According to r²SCAN+rVV10, the (130) surface of Ca2CdAs2 [Cmc21] has a γ_surf of 0.85 J/m2.

According to HSE06+D3, AlGeTe3 [P-31m] has an enthalpy of formation of -0.30 eV/atom.

According to r²SCAN, the (013) face of ZrMoMn [#74] has a vacuum work function of 4.07 eV.

At the r²SCAN level, CoNi3Si4 [#11] shows a V/N of 11.8 Å^3/atom.